compound & symmetry & method & volume [Å³/atom] \\
\hline
HfTa$_2$N & P4/nmm & r2SCAN meta-GGA & 15.1 \\
CaNi$_4$P$_3$ & P4/mmm & r2SCAN meta-GGA & 13.2 \\
Sb$_2$Te$_2$S & R$\bar{3}$m & r2SCAN+rVV10 & 30.1 \\
Er6MnBi2 & P-62m & r2SCAN meta-GGA & 27.8 \\
MgFe$_4$Al & F$\bar{4}$3m & r2SCAN meta-GGA & 13.7 \\
SbTeSe & C2/m & r2SCAN+rVV10 & 30.5 \\
anti-Ruddlesden-Popper Ca$_4$P$_2$O & - & r2SCAN+rVV10 & 21.4 \\
WSeS & P$\bar{3}$m1 & vdW-DF3-opt2 & 19.1 \\